- reaction cyclo[CCCHCHCH]* → CCHCHCHC* on Al-terminated γ-TiAl(110): harmonic transition-state theory on r2SCAN+rVV10//rev-vdW-DF2 (remark: the same calculation in rev-vdW-DF2 missed its lab check on barriers; the slab's lower magnetic state isn't used) log10(kf/s⁻¹) at 200 °C 10.9, log10(kf/s⁻¹) at 300 °C 11.3, log10(kf/s⁻¹) at 400 °C 11.6, log10 of the reverse rate coefficient in s⁻¹ at 300 °C 5.7